{"formula": "clean GaN (10-10)", "case": "reaction AlCl3(g) → AlCl2* + Cl* (dissociative adsorption; AlCl2 goes to the Ga atom and Cl to the N atom) at two bonded surface atoms (bare Ga and bare N), surface cell area 1.32 nm²", "xc": "r²SCAN+rVV10", "Al-Ga bond length of the newly formed bond in the product [Å]": 2.39, "Cl-N bond length of the newly formed bond in the product [Å]": 1.84}